First-principles data

Crystal; Symmetry; Case; Method; Average distance between Nb and its 16 nearest neighbours [Å]
NbAlCo4; Pmma; 2 + 2 superlattice; DFT-PBEsol; 2.767